DFT results

Sr$_3$IrN$_3$ [P6$_3$/m, no. 176], neutral interstitial oxygen atom, 28-atom cell, from the pure elements by HSE (remark: doubtful: it includes the strain energy of another functional's geometry) → formation energy -4.0 eV
La$_2$AlGe$_2$ [P4/mbm, no. 127], neutral aluminum-on-germanium antisite defect, 30-atom cell, from the pure elements by GGA-PBEsol → formation energy 0.7 eV
Ba2PtGa [R3m], neutral Pt vacancy, 28-atom cell, from the pure elements by GGA-PBEsol → formation energy 2.3 eV
V9W4 [R-3m], neutral V vacancy (6-fold site), 52-atom cell, V-rich by r2SCAN+SOC (remark: doubtful: it includes the strain energy of another functional's geometry) → formation energy 2.4 eV
MgGa$_2$Al$_2$ [I4/mmm, no. 139], neutral magnesium-on-aluminum antisite defect, 45-atom cell, from the pure elements by r2SCAN+SOC (remark: doubtful: it includes the strain energy of another functional's geometry) → formation energy -0.2 eV
LiBa$_5$Nb$_4$O$_{15}$ [R-3m, no. 166], neutral oxygen vacancy (site 3 of 3), 25-atom cell, from the pure elements by r2SCAN+rVV10 → formation energy 6.7 eV
Ag$_7$Al [C2/m, no. 12], neutral aluminum-on-silver antisite defect (next to 12 Ag), 32-atom cell, Ag-rich by HSE (remark: doubtful: it includes the strain energy of another functional's geometry) → formation energy -0.2 eV
BaSr4Ca4 [I4/mmm], neutral Ba-on-Ca antisite, 27-atom cell, from the pure elements by r2SCAN+SOC (remark: doubtful: it includes the strain energy of another functional's geometry) → formation energy 0.1 eV
Sr$_3$PdGa$_3$ [P-1, no. 2], neutral palladium vacancy, 28-atom cell, from the pure elements by r²SCAN → formation energy 2.1 eV
MgSc$_4$Ir$_2$Cu [R-3m, no. 166], neutral iridium vacancy, 32-atom cell, from the pure elements by r2SCAN+SOC (remark: doubtful: it includes the strain energy of another functional's geometry) → formation energy 3.5 eV
ordered Sn$_{0.125}$Ge$_{0.875}$Te [Pm, no. 6], neutral tellurium-on-germanium antisite defect (site 1 of 5), 32-atom cell, from the pure elements by HSE (remark: doubtful: it includes the strain energy of another functional's geometry) → formation energy 1.3 eV
Ca2MgAu3Al4 [P-4m2], neutral Mg-on-Al antisite (site 2 of 3), 30-atom cell, from the pure elements by r2SCAN+D3(BJ) → formation energy 0.2 eV
AuSbTe$_2$ [Cmmm, no. 65], neutral antimony-on-tellurium antisite defect, 32-atom cell, from the pure elements by PET-OMAD-S (machine-learned potential) → formation energy 0.0 eV
ordered PtS$_{0.8}$Se$_{1.2}$ [P-3m1, no. 164], neutral native platinum interstitial, 60-atom cell, from the pure elements by r2SCAN+D3(BJ)-ATM+SOC (remark: doubtful: it includes the strain energy of another functional's geometry) → formation energy 1.8 eV
MgLaRu2Ge2 [P4mm], neutral Ge-on-Mg antisite, 24-atom cell, from the pure elements by r2SCAN+SOC (remark: doubtful: it includes the strain energy of another functional's geometry) → formation energy 1.0 eV
Hf$_2$Ti$_3$Rh [R-3m, no. 166], neutral titanium vacancy, 24-atom cell, from the pure elements by HSE (remark: doubtful: it includes the strain energy of another functional's geometry) → formation energy 2.2 eV
In$_4$Ga$_3$Sb$_7$ [R3, no. 146], neutral gallium vacancy, 28-atom cell, from the pure elements by MS-PBEl (remark: doubtful: it includes the strain energy of another functional's geometry) → formation energy 2.3 eV
FePt6Cu [Fm-3m], neutral Fe-on-Cu antisite, 32-atom cell, from the pure elements by r2SCAN+rVV10 (remark: not the ground state) → formation energy -0.9 eV
In$_4$NP$_3$ [P3m1, no. 156], neutral phosphorus vacancy (site 3 of 3), 32-atom cell, from the pure elements by HSE (remark: doubtful: it includes the strain energy of another functional's geometry) → formation energy 2.1 eV
In$_4$Ga$_3$PAs$_6$ [P1, no. 1], neutral indium vacancy (site 1 of 4), 28-atom cell, from the pure elements by MACE-MPA-0 (machine-learned potential) → formation energy 2.4 eV
PuOsB$_4$ [Cmmm, no. 65], neutral plutonium vacancy, 24-atom cell, from the pure elements by LDA (remark: not the ground state; doubtful: it includes the strain energy of another functional's geometry) → formation energy 4.7 eV
YNb3Fe8 [P3m1], neutral Nb vacancy (next to 12 Fe, 1 Nb and 3 Y), 36-atom cell, from the pure elements by GGA-PBEsol → formation energy 1.1 eV
W2VReS8 [Pmm2], neutral vanadium-on-W antisite (site 1 of 2), 24-atom cell, μi = μi(pure element) by LDA (remark: doubtful: it includes the strain energy of another functional's geometry) → formation energy -0.2 eV
In$_3$AlP$_3$As [Cm, no. 8], neutral indium vacancy (site 2 of 2), 32-atom cell, from the pure elements by r²SCAN (remark: doubtful: the cell, or its vacuum, may be too small for this result) → formation energy 3.7 eV